Calculated properties

ZrN(100) on InGaO3(10-12)
functional: r²SCAN+rVV10
minimum distance across the interface d_min: 2.04 Å
interfacial dipole: -2.99 eV

Ia-3 Lu2O3(110) on Fd-3m C(110)
functional: r²SCAN+rVV10
minimum distance across the interface d_min: 1.45 Å

Ta2C(01-11) on AgAlO2(10-10)
functional: r²SCAN+rVV10
minimum distance across the interface d_min: 2.13 Å
interfacial dipole: 0.35 eV

ScAs(100) on CsICl2(11-20)
functional: r²SCAN+rVV10
minimum distance across the interface d_min: 2.40 Å
interfacial dipole: -0.04 eV

BaAg5(10-10) on monoclinic Al2O3(100)
functional: r²SCAN+rVV10
minimum distance across the interface d_min: 2.76 Å
interfacial dipole: -0.25 eV

Bi4Se3(0001) on tetragonal HfO2(101)
functional: r²SCAN+rVV10
minimum distance across the interface d_min: 3.14 Å
interfacial dipole: -0.12 eV

AuSn4(010) on MgH2(100)
functional: r²SCAN+rVV10
minimum distance across the interface d_min: 1.70 Å
interfacial dipole: 0.21 eV

TaSi2(0001) on Li2Se(111)
functional: r²SCAN+rVV10
minimum distance across the interface d_min: 2.52 Å
interfacial dipole: 1.83 eV

P63/mmc Hf2S(0001) on Fm-3m GeTe(100)
functional: r²SCAN+rVV10
minimum distance across the interface d_min: 2.74 Å
interfacial dipole: 0.20 eV

PrH2(111) on Ag3AsS3(11-20)
functional: r²SCAN+rVV10
minimum distance across the interface d_min: 2.76 Å
interfacial dipole: -1.69 eV

P213 CoSi(110) on F-43m DyNiSb(110)
functional: r²SCAN+rVV10
minimum distance across the interface d_min: 2.31 Å
interfacial dipole: 1.61 eV

Co2MnSi(111) on RuAl2(001)
functional: r²SCAN+rVV10
minimum distance across the interface d_min: 2.29 Å
interfacial dipole: 0.92 eV

YGa2(0001) on WSe2(0001)
functional: r²SCAN+rVV10
minimum distance across the interface d_min: 2.83 Å
interfacial dipole: -1.04 eV

Hf3Ge2(100) on orthorhombic CsPbBr3(010)
functional: r²SCAN+rVV10
minimum distance across the interface d_min: 2.63 Å
interfacial dipole: -1.65 eV

VH2(111) on 6H SiC(10-10)
functional: r²SCAN+rVV10
minimum distance across the interface d_min: 2.02 Å

AlB2-type YSi2(10-10) on AgInTe2(001)
functional: r²SCAN+rVV10
minimum distance across the interface d_min: 2.46 Å
interfacial dipole: -0.72 eV

MoP2(111) on AgGaS2(101)
functional: r²SCAN+rVV10
minimum distance across the interface d_min: 2.43 Å
interfacial dipole: -0.05 eV

P-6m2 WC(11-20) on Pnma SrZnO2(001)
functional: r²SCAN+rVV10
minimum distance across the interface d_min: 1.90 Å
interfacial dipole: 1.50 eV

Cr2AlC(0001) on ZrTe(10-11)
functional: r²SCAN+rVV10
minimum distance across the interface d_min: 2.59 Å
contact potential: 1.45 eV

Im-3m Fe(110) on 4H SiC(10-10)
functional: r²SCAN+rVV10
minimum distance across the interface d_min: 2.02 Å
interfacial dipole: 0.18 eV

Cu3Au(110) on YNiSb(110)
functional: r²SCAN+rVV10
minimum distance across the interface d_min: 2.57 Å
interfacial dipole: 1.21 eV

Pd4Se(001) on Bi12GeO20(100)
functional: r²SCAN+rVV10
minimum distance across the interface d_min: 2.07 Å

RuO2(100) on Bi2Te3(0001)
functional: r²SCAN+rVV10
minimum distance across the interface d_min: 2.99 Å
interfacial dipole: 0.61 eV

P-3m1 Sc2C(0001) on P-4m2 InGaAs2(112) [zincblende (110)]
functional: r²SCAN+rVV10
minimum distance across the interface d_min: 2.69 Å
interfacial dipole: -0.21 eV

P63/mmc Pt2Si3(10-10) on Pca21 CoAsS(010)
functional: r²SCAN+rVV10
minimum distance across the interface d_min: 2.26 Å
interfacial dipole: -0.01 eV

MnIr(101) on MgCN2(01-12)
functional: r²SCAN+rVV10
minimum distance across the interface d_min: 2.24 Å
interfacial dipole: 1.35 eV

YAg(111) on Ba5Nb4O15(0001)
functional: r²SCAN+rVV10
minimum distance across the interface d_min: 2.14 Å
interfacial dipole: 0.24 eV

I4/m Zr5Te4(110) on Pnma Sr2Si(001)
functional: r²SCAN+rVV10
minimum distance across the interface d_min: 2.73 Å
interfacial dipole: 1.18 eV

F-43m GaP(110) on P3121 GeO2(10-10)
functional: r²SCAN+rVV10
minimum distance across the interface d_min: 1.79 Å
interfacial dipole: -1.44 eV

P63/mmc Ti2AlC(0001) on Pm-3m KHgF3(110)
functional: r²SCAN+rVV10
minimum distance across the interface d_min: 2.08 Å
interfacial dipole: 0.04 eV

LaPb3(100) on Bi2MgO6(100)
functional: r²SCAN+rVV10
minimum distance across the interface d_min: 2.19 Å
interfacial dipole: -3.38 eV

SrBi2O4(100) on SiO2(100) (I-42d)
functional: r²SCAN+rVV10
minimum distance across the interface d_min: 1.59 Å